| compound | system | theory | remark | result |
|---|---|---|---|---|
| the reaction HCOOH* → HCOO* + H* on Ru(10-15) precovered with 1.8 acac per nm² | 1.69 nm² cell, acac: acetylacetonate | harmonic transition-state theory on r²SCAN+rVV10//rev-vdW-DF2 | the same calculation in rev-vdW-DF2 missed its lab check on clean surfaces' barriers; the barrier may be far too high, as the path may not begin at the reactant's lowest pose; any barrier to entering the layer is left out | base-10 logarithm of the reaction probability per incident gas molecule at 300 °C, if not blocked by the layer 0.0 |
| reaction Rh(EtCp)(chd)* → Rh(EtCp)* + chd* on Rh(211) precovered with 7.9 NH per nm² | 1.78 nm² cell, chd: 1,3-cyclohexadiene | harmonic transition-state theory on optB88-vdW//rev-vdW-DF2 | the same calculation in rev-vdW-DF2 missed its lab check on clean surfaces' barriers; any barrier to entering the layer is left out; may be too fast, as any rise to the separated fragments isn't counted | base-10 logarithm of the reaction probability per incident gas molecule at 300 °C, if not blocked by the layer -3.7 |
| reaction Ir(MeCp)(cod)* → Ir(cyclo[C(CH2)CHCHCHCH])(cod)* + H* on Ir(211) precovered with 1.1 (MeCp) per nm² | 1.82 nm² cell, cod: 1,5-cyclooctadiene | harmonic transition-state theory on rev-vdW-DF2 | this method missed its lab check on clean surfaces' barriers; may be too fast, as any rise to the separated fragments isn't counted | base-10 logarithm of the reaction probability per incident gas molecule at 300 °C, if not blocked by the layer 0.0 |
| the reaction Mo((CH3)3CN)2Cl2* → Mo(CH3C(CH2)(CH3)N)((CH3)3CN)Cl2* + H* on Mo(110) precovered with 14.3 Zn per nm² | 1.75 nm² cell | harmonic transition-state theory on RPBE//rev-vdW-DF2 | may be too fast, as any rise to the separated fragments isn't counted | log10 of the reactive sticking probability at 300 °C -30.0 |